We ran LDA on W₃GaC₂ (space group P6₃/mmc) ((0001) plane strained biaxially by -0.8%) and found that its calculated electronic band gap is 0.00 eV.